Computed values

With DFT-PBEsol, we obtain for the (11-20) surface of HfNbCN (R3m) (4.8 Å film) a workfunction of 3.8 eV.